Within r2SCAN+rVV10, BaTl2Sb (P4mm) is found to have a shear modulus G of 18 GPa and a Young's modulus of elasticity of 44 GPa. HfW15Ru48 (Fmm2) was studied in r²SCAN, where its shear modulus G equals 165 GPa and its Young's modulus of elasticity equals 424 GPa. Within r²SCAN, ZrNiIr (Imma) is found to have a shear modulus G of 97 GPa and a Young's modulus of elasticity of 254 GPa. Mg5Al7O16 (P2/m) was studied in r²SCAN, where its shear modulus G equals 88 GPa and its Young's modulus of elasticity equals 228 GPa. Nb4GaSnC2 (P-6m2) was studied in r²SCAN, where its shear modulus G equals 95 GPa and its Young's modulus of elasticity equals 243 GPa. Within r²SCAN, SrGe4O9 (P321) is found to have a shear modulus G of 44 GPa and a Young's modulus of elasticity of 114 GPa. La2MgIrO6 (P21/c) was studied in GGA-PBEsol, where its shear modulus G equals 54 GPa and its Young's modulus of elasticity equals 147 GPa. CaAg2 (P63/mmc) was studied in r²SCAN, where its shear modulus G equals 20 GPa and its Young's modulus of elasticity equals 54 GPa. SmLu3 (P63/mmc) was studied in r²SCAN, where its shear modulus G equals 30 GPa and its Young's modulus of elasticity equals 73 GPa. LiTb16P15 (Im-3m) was studied in GGA-PBEsol, where its shear modulus G equals 57 GPa and its Young's modulus of elasticity equals 141 GPa. La4Bi2Te (I-42d) was studied in r2SCAN+rVV10, where its shear modulus G equals 28 GPa and its Young's modulus of elasticity equals 72 GPa. Sb2N5F11 (C2/c) was studied in r2SCAN+rVV10, where its shear modulus G equals 7 GPa and its Young's modulus of elasticity equals 17 GPa.